Calculated properties

With r2SCAN+rVV10, we obtain for a shorted capacitor of tetragonal (P4mm) PbZr0.5Ti0.5O3 (001) between SrO-ended SrNbO3(001) electrodes (17 cation planes thick, ending in (Zr,Ti)O2, ordered alloy, cubic perovskite SrNbO3 strained to fit the film, abrupt single-domain model, at the interface that the polarization points toward) (remark: not checked against measurements) an interfacial Zr–Sr contact density (Zr in the film, Sr in the electrode) of 12.6 per nm², a minimum Zr(film)–Sr(electrode) interatomic distance d_min of 3.47 angstrom, an average Zr(film)–Sr(electrode) bond length of 3.47 angstrom, an interfacial Pb–Sr contact density (Pb in the film, Sr in the electrode) of 6.3 per nm², a minimum Pb(film)–Sr(electrode) interatomic distance d_min of 3.90 angstrom and an average Pb(film)–Sr(electrode) bond length of 3.90 angstrom.